Compound	Space group	Case	Functional	Remark	Result
bixbyite In₂O₃(111) with a bridging hydroxyl coverage of 3.4 OH/nm²	-	reaction O-H* + O-In(acac)2* → (O)2In(acac)* + Hacac (later ligand exchange; following O-H* + In(acac)3 → O-In(acac)2* + Hacac; the grafted In is bonded to one O and one OH of the surface), 1.78 nm² cell	transition-state theory on ωB97M-V//r²SCAN+rVV10	r2SCAN+rVV10 missed its lab check on barriers; a higher saddle may lie on the way; may be largely strain; the products lie above the transition state	log10 k (k in s⁻¹) at 100 °C -16.0; log10 k (k in s⁻¹) at 200 °C -9.9; log10 k (k in s⁻¹) at 300 °C -5.9; log10 k (k in s⁻¹) at 400 °C -3.1
an extra Ca atom in amorphous Si2N2O	-	charge +2, Fermi level at mid-gap, mean over cells' lowest sites	DD-PBE0 on r²SCAN geometries	not checked against measurements; a learned potential made the glass; the guest binds to a flaw of the glass in some cells	solution energy (atomic Ca reference) -3.59 eV
C₂H₆/monolayer WS₂, freestanding	-	coverage 0.72 per nm², intact	rev-vdW-DF2//r²SCAN+rVV10	not checked against measurements	electronic adsorption energy ΔE_ads, exothermic negative -0.19 eV
amorphous Ga-Zn oxide (Ga:Zn = 2:1)	-	Ga atom (bonded to 4 O at 1.85 to 1.91 Å), defect-free, quenched sample 6	r²SCAN with semicore states	such values missed their lab check; a learned potential made the glass	⁷¹Ga QCC (C_Q) 22.7 MHz
surface reaction NbCl₅_ad → NbCl₄_ad + Cl_ad on Si-terminated NbSi₂(101̄2) in the presence of 5.2 coadsorbed I per nm²	-	1.53 nm² cell	optB88-vdW//rev-vdW-DF2	the same calculation in rev-vdW-DF2 missed its lab check on clean surfaces' barriers; only an estimate, as no saddle converged	activation barrier relative to the adsorbed reactant 0.24 eV
amorphous 1:1:4 indium-gallium-zinc oxide	-	O atom (bonded to 1 In, 1 Ga and 2 Zn; 1.63 Å from the defect) at an O vacancy (charge +2; the missing O was bonded to 1 Ga and 3 Zn; nearest metals Ga at 1.8 Å, Zn at 2.0 Å, Zn at 2.3 Å, Zn at 2.5 Å and Ga at 2.9 Å)	HSE06 on r²SCAN geometries	such values missed their lab check; a learned potential made the glass	electric quadrupole coupling constant C_Q of the O-17 nucleus 1.88 MHz
Re	P63/mmc	free-standing 2.95 nm thick (10-11) film, 28 atomic layers, both faces Re-terminated and cut 0.35 Å above the next layer, 300 K, current along [1-210]	DFT (r2SCAN)	not checked against measurements	ballistic conductance per unit width 35.4 G₀/nm; ballistic conductance per unit cross-sectional area 0.930 ×10¹⁵ S/m²; Sharvin conductance per unit area relative to the bulk value 0.837; bulk-normalized conductivity (CRTA, same τ as bulk) 0.614
PtAl	P2₁3	freestanding 1.22 nm (100) film, 10 atomic layers, both faces Al/Pt-terminated and cut 0.92 Å above the next Al/Pt layer, with 4.2 F atoms/nm² adsorbed in an ordered layer on the top face, 300 K, current along the less conductive in-plane <100> axis	RPBE on rescaled r²SCAN geometries	not checked against measurements	ballistic conductance per unit width 4.23 G₀/nm; ballistic conductance per unit cross-sectional area 0.265 ×10¹⁵ S/m²; Sharvin conductance per unit area relative to the bulk value 1.14; bulk-normalized conductivity (CRTA, same τ as bulk) 0.964; ballistic conductance ratio G/G_clean (same crystallographic direction) 0.811